DFT results

Within GGA-PBEsol, the band of the bend of CH bonded to two C (the 7th highest in wavenumber of 9 such; one mode per cell) at the reacting site after the step OH* + aniline → NHPh* + H2O on hydroxylated m-HfO2(-111) (2.3 terminal OH and 2.3 μ-OH per nm²) (1.3 nm² supercell) (remark: such values missed their lab check in r2SCAN+rVV10; the product may have lower forms) is found to have a harmonic wavenumber of 880 cm-1.

Within GGA-PBEsol, the band of the Si-H stretch of SiH bonded to Ge and two Si (one mode per cell) at the reacting site before the step SiH2Cl2(g) → SiH2Cl* + Cl* (at two bonded surface atoms (bare Ge and bare Ge)) on otherwise H-terminated Si(110) (1.3 nm² supercell) is found to have a harmonic wavenumber of 2061 cm-1.

dissociative electron attachment to gas-phase SiClBrI2 yielding Cl⁻ and SiBrI2 was studied in CCSD(T)//ωB97X-D3(BJ) (remark: not checked against measurements), where its thermochemical threshold energy at 0 K equals 0.81 eV.

Within r2SCAN + Boltzmann transport with a constant mean free path, MoSi2-type Au2Al (structure optimized with r2SCAN) (remark: this method missed its lab check; the lattice has imaginary phonons at 295 K in one or more functionals) is found to have an ordinary weak-field Hall coefficient at 295 K (negative if electron-like) (field along a) of 1.83 ×10⁻¹⁰ m³/C, an ordinary weak-field Hall coefficient at 295 K (negative if electron-like) (field along c) of 1.60 ×10⁻¹⁰ m³/C and an ordinary weak-field Hall coefficient at 295 K (negative if electron-like) (averaged over directions) of 1.75 ×10⁻¹⁰ m³/C.

Within r²SCAN, AlN (wurtzite), Mg content 16.7% and Zr content 16.7% of cation sites ((0001) film, ε_xx = ε_yy = -3%, single SQS cell (Al32Mg8Zr8N48)) (remark: not checked against measurements) is found to have a longitudinal sound speed along c at open circuit of 9.31 km/s.

Within GGA-PBEsol, HfO2 with the monoclinic P21/c structure, Ba acceptors on 9.38% of the cation sublattice, O-site vacancies (4.69%) providing charge compensation (σ = 0, single SQS configuration, Hf29Ba3O61) (remark: not checked against measurements; a more distorted form of the stress-free polar phase is lower) is found to have an energy relative to the polar Pca21 phase of -56.0 meV per formula unit.

A Ga atom (bonded to 5 O; 2.79 Å from the defect) at interstitial H (charge -1; as H on metal; nearest metals In at 1.9 Å, In at 1.9 Å, Ga at 2.8 Å, Ga at 2.8 Å and Zn at 3.2 Å) in amorphous InGaZnO4 was studied in r²SCAN (remark: not checked against measurements; a learned potential made the glass; usually not the lowest form at this charge; includes a lasting rearrangement of the glass; without the cell's charged background, about 0.2 eV higher per unit of positive charge; with the core hole its sign may differ), where its initial-state Ga 1s binding-energy shift (relative to its element's mean in the defect-free film) equals -0.41 eV and its initial-state Ga 1s binding-energy shift (relative to the same atom without the defect) equals -0.16 eV.

Within RPBE//rev-vdW-DF2, the reaction TaI5(g) + 2 SiHCl3(g) + 9/2 H2(g) → TaSi2(s) + 6 HCl(g) + 5 HI(g) (remark: this method missed its lab check, putting depositions too far uphill) is found to have an electronic reaction energy of 6.09 eV, a reaction free energy with each gas at 1 bar (200 °C) of 3.50 eV, a reaction free energy with each gas at 1 bar (300 °C) of 3.00 eV and a reaction free energy with each gas at 1 bar (400 °C) of 2.51 eV.

Within PBEsol + transition-state theory with r2SCAN vibrations, the Rh vacancy on Rh-terminated Pnma Rh2Si(100) (most stable termination, unreconstructed) (remark: the same calculation in r2SCAN missed its lab check on pure metals' adatoms; a lower path may exist; a lower form of the defect may exist) is found to have a log10 of the defect's own diffusion coefficient in cm²/s at 300 °C (across [010]) of -22.3, a log10 of the surface mass-transport diffusivity δD in cm³/s at 100 °C (across [010], stoichiometric crystal) of -44.6, a log10 of the surface mass-transport diffusivity δD in cm³/s at 300 °C (across [010], stoichiometric crystal) of -32.0 and a log10 of the surface mass-transport diffusivity δD in cm³/s at 400 °C (across [010], stoichiometric crystal) of -28.6.

Within r2SCAN+rVV10//rev-vdW-DF2, the surface reaction WOCl4_ads + Si_ads → WOCl3_ads + SiCl_ads on Si-terminated tetragonal WSi2(112) (remark: the same calculation in rev-vdW-DF2 missed its lab check; the saddle has no imaginary mode on a rigid slab; the barrier may be far too high, as the path may not begin at the reactant's lowest pose) is found to have an activation barrier from the separately adsorbed reactants of 0.48 eV.

The reaction O-Hf(NEt2)3* + H2S → O-Hf(NEt2)2(SH)* + HNEt2 (co-reactant's ligand exchange; following O-H* + Hf(NEt2)4 → O-Hf(NEt2)3* + HNEt2; the grafted Hf is bonded to one O and one OH of the surface) on α-cristobalite SiO2(101) with 4.9 single silanols per nm² (1.63 nm² cell) was studied in r2SCAN+rVV10, where its H-N distance at the transition state (a bond that the reaction forms) equals 1.32 Å, its Hf-S distance at the transition state (a bond that the reaction forms) equals 3.91 Å, its S-H distance at the transition state (a bond that the reaction breaks) equals 1.63 Å, its Hf-N distance at the transition state (a bond that the reaction breaks) equals 2.15 Å and its lower bound on the transition state's imaginary frequency equals 703 cm-1.

Within HSE06 on r2SCAN geometries, a Zn atom (neighbours O at 1.92, 1.92 and 2.01 Å; nearest metal Zn at 2.53 Å; 2.18 Å from the defect) at an O vacancy (charge +1; the missing O was bonded to 5 Zn; nearest metals Zn at 2.2 Å, Zn at 2.2 Å, Zn at 2.3 Å, Zn at 2.4 Å and Zn at 2.7 Å) in non-crystalline Ga-Zn oxide of metal composition Ga:Zn = 1:5 (remark: not checked against measurements; a learned potential made the glass; it may ionize in a larger cell; the isotropic part lacks core polarization; this form is never the stable one in HSE06) is found to have an isotropic ⁶⁷Zn hyperfine coupling of 161 MHz, a principal ⁶⁷Zn hyperfine value (smallest in size) of 150 MHz, a principal ⁶⁷Zn hyperfine value (middle in size) of 153 MHz and a principal ⁶⁷Zn hyperfine value (largest in size) of 180 MHz.

interstitial H near the interface of amorphous Al2O3 on bixbyite In2O3(001) (7.3 Å into the bixbyite In2O3 from interface 1, bonded to 1 O at charge +1, bonded to 2 In at charge -1) was studied in r²SCAN (remark: one site in one model; shallow levels aren't counted; its depth differs with its charge), where its stable charge across the gap of bixbyite In2O3 equals 1 e.

the gas-phase reaction Zr(NHtBu)4 → Zr(NH2)(NHtBu)3 + Me2C=CH2 was studied in PBE0-D3(BJ) (remark: not checked against measurements), where its reaction enthalpy at 298 K equals 73.7 kJ/mol and its reaction entropy at 298 K and 1 bar equals 209 J/(mol K).

Within rev-vdW-DF2, Al(CH3)3 adsorbed on Al-terminated θ-CuAl2(001) precovered with 1.6 hfac per nm² (1.83 nm² cell, hfac: hexafluoroacetylacetonate) (remark: the surface itself rearranges) is found to have a net Bader charge on the adsorbate of -0.17 e, a work function change on adsorption of -0.57 eV and a highest harmonic wavenumber of the adsorbate of 3021 cm-1.

Within r2SCAN+rVV10, the reaction SiMe2(nBu)(NMe2) → C8H20NSi* + H* (by C-H scission, with the H going to the surface's N; SiMe2(nBu)(NMe2) = butyl(dimethylamino)dimethylsilane) on bare TiN(100) (1.16 nm² cell) (remark: not checked against measurements) is found to have a reaction energy (from the separated reactants to the adsorbed products) of -0.71 eV.

One N2 molecule in a-HfSiO4 was studied in rev-vdW-DF2 on r2SCAN+rVV10 geometries (remark: not checked against measurements; a learned potential made the glass), where its solution energy at the lowest site (from the free gas, negative if bound, median over 5 cells) equals -0.26 eV.

Within r2SCAN+rVV10//rev-vdW-DF2, the sublimation 1/2 Hf2(NMe2)8(s) → HfC8H24N4(g) (molecular crystal, space group C2/c, 2 formula units per primitive cell) (remark: the same calculation in rev-vdW-DF2 missed its lab check on differences between like compounds) is found to have a static sublimation energy (no vibrations) of 118.0 kJ/mol and a sublimation enthalpy at 298 K of 111.2 kJ/mol.

Within r²SCAN, a Ga atom (bonded to 4 O; to 5 O without the defect; 2.58 Å from the defect) at an O vacancy holding two H (charge +2; as one H on metal and a hydroxyl; the missing O was bonded to 1 In and 2 Ga; nearest metals Ga at 1.8 Å, In at 2.1 Å, Ga at 2.2 Å, In at 3.3 Å and Ga at 3.6 Å) in non-crystalline In-Ga oxide of metal composition In:Ga = 1:2 (remark: not checked against measurements; a learned potential made the glass; the structure isn't a minimum in HSE06; without the cell's charged background, about 0.2 eV higher per unit of positive charge; with the core hole its sign may differ) is found to have an initial-state Ga 1s binding-energy shift (relative to its element's mean in the defect-free film) of 0.26 eV and an initial-state Ga 1s binding-energy shift (relative to the same atom without the defect) of 0.11 eV.

Within r²SCAN, an O atom (bonded to 3 Ga; 3.52 Å from the defect) at an O vacancy (charge 0; the missing O was bonded to 1 In, 2 Ga and 1 Zn; nearest metals Ga at 1.6 Å, In at 1.7 Å, Ga at 2.1 Å, Zn at 2.5 Å and Zn at 3.6 Å) in amorphous phase of In-Ga-Zn-O with 1:2:1 cation stoichiometry (remark: such values missed their lab check; a learned potential made the glass) is found to have a quadrupole coupling C_Q of ¹⁷O of 5.59 MHz and a field-gradient asymmetry η of 0.48.

In-Sb bond breaking by H3PO4(aq) in InSb modeled as an In(OH)2(H2O)-SbH2 cluster (3 additional explicit water molecules, 1 M etchant, pathway in which the metal first binds the incoming group) was studied in r2SCAN-D4/SMD//B3LYP-D4 (remark: this method missed its lab check; includes the metal's uptake of water; the metal may hold too few waters), where its Gibbs energy of the product complex relative to the separated reactants (25 °C) equals 8.1 kJ/mol.

Lu-substituted ZnO (P63mc, Zn-site dopant fraction 6.25%, dopant concentration 2.6×10²¹ cm⁻³) (without spin-orbit coupling, periodic arrangement of neutral dopant atoms, undoped bulk r2SCAN cell dimensions) was studied in TASK on r2SCAN geometries (remark: the same calculation in HSE06 missed its lab check), where its calculated change in the band gap (undoped host with as many electrons in jellium) equals -0.145 eV, its rise of the absorption edge (undoped host with as many electrons in jellium) equals 1.833 eV, its optical effective mass (undoped host with as many electrons in jellium) equals 0.556 m_e and its unscreened plasma energy (undoped host with as many electrons in jellium) equals 2.56 eV.

Within rev-vdW-DF2, Ir(211) with adsorbed CHCH(CH)O (remark: this method missed its lab check) is found to have a formation energy (against CH4(g), H2O(g) and H2(g)) of 2.76 eV.

the gas-phase dissociative electron attachment e⁻ + TiCl3(NHtBu) → TiCl3⁻ + NHtBu was studied in PBE0-D3(BJ)//ωB97X-D3(BJ) (remark: not checked against measurements), where its thermochemical threshold energy at 0 K equals 1.21 eV.

Randomly distributed Al vacancies in Al3Ti in I4/mmm (D0_22 phase, defects on 8% of Al sites, or 6.2 per 100 total sites) was studied in GGA-PBEsol, where its typical distance from Ti to the nearest Ti equals 3.78 Å, its typical distance from Ti to the nearest Al equals 2.68 Å and its typical distance from Al to the nearest Al equals 2.69 Å.

tetragonal Mo5Si3 in I4/mcm was studied in r²SCAN, where its lattice constant a equals 9.641 Å and its lattice constant c equals 4.894 Å. Experimentally, it has a = 9.62, c = 4.9 Å (W5Si3 type).

As in place of one Si atom 1.9 Å below the Si-terminated NbSi2(10-12) surface was studied in RPBE on rescaled rev-vdW-DF2 geometries (remark: the same calculation in rev-vdW-DF2 missed its lab check on pure metals), where its substitution energy (As taken from gaseous AsH3 minus 3/2 H2, Si returned to solid Si) equals -0.10 eV and its segregation energy (from the like site 4.1 Å deep, negative if this site is favored) equals -0.09 eV.

Within r2SCAN (VASP), palladium replacing ruthenium at the intrinsic stacking fault on the (111) plane in Ru in Fm-3m is found to have a Bader charge of Pd (on the site nearest the fault plane) of -0.2 e, a shortest Pd-Ru distance (on the site nearest the fault plane) of 2.668 Å, a displacement of Pd off its site (on the site nearest the fault plane) of 0.03 Å, a Bader charge of Pd (far from the fault) of -0.2 e, a shortest Pd-Ru distance (far from the fault) of 2.715 Å and a displacement of Pd off its site (far from the fault) of 0.00 Å.

Within PBEsol on HSE06 geometries, a complex of Sn replacing Ga and a vacant Ga site in GaN (charge -1, spin 1/2, about C1 symmetry, nucleus: Ga with 4 N at 1.95 Å, 3.48 Å from the atom with the most spin) is found to have a quadrupole coupling eQVzz/h of ⁶⁹Ga of 2.13 MHz and a net spin on the atom (in its Voronoi cell) of -0.001 electrons.

Within r2SCAN+rVV10, a Cl atom (in Cl3Si; bonded to Si) of the adsorbed product of the step O-H* + SiCl4 → O-SiCl3* + HCl on hydroxylated (-111) surface of monoclinic ZrO2 with 4.5 bridging OH groups per nm² (surface coverage 0.75 nm⁻²) (remark: the product may have lower forms) is found to have a bond length Cl-Si of 2.03 Å and a height above the adsorbate-free surface's top heavy atom of 3.4 Å.

Within RPBE ΔSCF on r2SCAN+rVV10 geometries, an N atom (bonded to 2 C, and to 2 Mo of the surface) of intact adsorbed imidazole on Mo(110) with half a monolayer of O adsorbed at three-fold hollows in a (2×1) pattern (surface coverage 0.89 nm⁻²) (remark: not checked against measurements; at best metastable, as a reacted form is lower) is found to have a core-level N 1s binding-energy shift (relative to N bonded to 2 C in gaseous imidazole, after adding the adsorbate-free surface's work function) of 0.34 eV.

Within PBE0-D3(BJ)//ωB97X-D3(BJ), gaseous AlF3(OMe2) (name: (dimethyl ether)trifluoroaluminium) (remark: not checked against measurements) is found to have a vertical ionization energy of 12.12 eV and an adiabatic ionization energy (the cation is in loosely held pieces) of 10.73 eV.